Computed values

Compound & Space group & Case & Theory & Remark & Result \\
\hline
gas-phase I-loss channel CHClBrI⁻ → CHClBr⁻ + I (parent anion made up of loosely bound fragments) & - & - & ωB97M-V//ωB97X-D3(BJ) & not checked against measurements & energy of dissociation at 0 K 1.80 eV \\
hydrogenated a-SiC containing 42 atom % H (Si₄₀C₄₄H₆₀ supercell) & - & reaction Si-CH3 + HF → Si-F + CH4 of one molecule with one Si-CH3 bond, at one 1.86 Å bond picked as typical, with the attacked Si bonded to 4 C, and the leaving C to 3 H and 1 Si at angles of 107°, 113° and 114° to the bond & PBE0-D3(BJ) on r2SCAN+rVV10 geometries & barely checked against measurements; the glass is a bond-switching model; other bonds change too; probably about 0.2 eV too low, to judge by coupled cluster on molecules & energy of the transition state with respect to the separated reactants (free molecule and glass) 1.80 eV; activation energy relative to the molecule's lowest-energy state next to the bond 1.82 eV \\
α-MoSi₂ & I4/mmm & Ti-for-Mo substitution (Ti_Mo) & DFT-PBEsol & not checked against measurements & change in defect formation energy at -1.5% volumetric strain under hydrostatic deformation 21 meV; change in defect formation energy at +1.5% volumetric strain under hydrostatic deformation -25 meV; formation energy relative to the unstrained crystal at -2% biaxial strain in the (001) plane -72 meV; formation energy relative to the unstrained crystal at +2% biaxial strain in the (001) plane 28 meV; change in defect formation energy at -1% strain under uniaxial stress along [100] -25 meV; change in defect formation energy at +1% strain under uniaxial stress along [100] -5 meV \\
gas-phase dissociative ionization e⁻ + SiMe3(NHSiMe3) → SiMe2(NHSiMe3)⁺ + CH3 + 2 e⁻ & - & - & ωB97M-V//ωB97X-D3(BJ) & not checked against measurements & thermochemical onset at 0 K 9.30 eV \\
aluminum-doped tetragonal Hf₀.₅Zr₀.₅O₂ (space group P42/nmc) with Al on 12.5% of its cation sites and compensating vacancies on 3.12% of its O sites & - & stress-free, one quasi-random Hf14Zr14Al4O62 cell & r2SCAN+rVV10 & the tetragonal cell is distorted, and is tetragonal only on average & ECN of Al 4.3; mean bond distance of Al to its bonded neighbours 1.828 Å; ECN of Hf 6.5; mean bond distance of Hf to its bonded neighbours 2.123 Å; ECN of Zr 6.8; mean bond distance of Zr to its bonded neighbours 2.149 Å \\
HfZrO4 & Pc & Ca migration by the interstitial mechanism, an ordered alloy, path: the lowest for long-range travel along one line, charge +2 & DFT-PBEsol & depends on the cell's size; not checked against measurements & migration energy 2.07 eV \\
gas-phase dissociative ionization e⁻ + ZrCl4(py) → ZrCl4 + pyridine⁺ + 2 e⁻ & - & py: pyridine & PBE0-D3(BJ)//ωB97X-D3(BJ) & not checked against measurements & thermochemical onset at 0 K 9.90 eV \\
InGaZnO₄ (amorphous, low density, 5.53 g/cm³) & - & O atom (bonded to 1 Ga and 2 Zn at 1.84 to 1.97 Å), defect-free, quenched sample 5 & HSE06 on r2SCAN geometries & such values missed their lab check; a learned potential made the glass & ¹⁷O QCC (C_Q) 4.59 MHz \\
oxidation of Si(SiH₃)F₂-SiH₃ (a cluster analogue of silicon) at its Si-Si linkage by H₂O₂ plus HCl in aqueous media & - & 3 further explicit waters, etchant at 1 mol/L, its parts already together, multistep oxidation & r2SCAN-D4/SMD//B3LYP-D4 & this method missed its lab check & Gibbs free energy of activation ΔG‡ at 25 °C for the greatest climb from the reactants or any previously reached minimum 42.3 kJ/mol; log10 of the reaction rate per bond in 1/s from the Eyring equation at 25 °C with the preassociated etchant complex at 1 M 5.4 \\
a-Si₃N₄ with 4.3 NH₂/nm² and 4.3 NH/nm² & - & reaction N-H* + HfI4 → N-HfI3* + HI at a full inhibitor layer of butanal (bound by butanal → C4H8O*; 0.9 per nm²), 1.16 nm² cell, gas at 10 Pa & transition-state theory on r2SCAN+rVV10 & not checked against measurements; its edge-sharing tetrahedra may be unusually reactive; one patch of a glass that a learned potential made; other bonds change too; the slab has a lower form; with estimated vibrations & log10 of the backward rate constant (s⁻¹) at 250 °C 7.4; E_a for desorption of the gaseous product (Arrhenius, 250 °C) 0.74 eV; log10 of the product desorption prefactor in s⁻¹ (250 °C) 15.8; log10 k_des (k_des in s⁻¹) for the gaseous product at 250 °C 8.8 \\
In & I4/mmm & glide on (011) with slip vector 1/2[111̄] & DFT-r2SCAN & not checked against measurements & γ_usf, relaxed parallel as well as perpendicular to the slip plane 47.2 mJ/m²; fractional slip displacement at the energy maximum, with lateral as well as normal relaxation 0.37 \\
gaseous FeCpH(CO)2⁻ & - & doublet, anion of: dicarbonyl(cyclopentadienyl)hydridoiron & ωB97X-D3(BJ) & - & length of the shortest bond between central Fe and ligand C 1.768 Å; maximum centre-to-ligand Fe–C distance 2.350 Å; central atom–ligand distance d(Fe–H) 1.509 Å; C-Fe-C bond angle 99 deg; ∠(C–Fe–Cp)_min 126 deg; largest C–Fe–Cp(centroid) angle 127 deg \\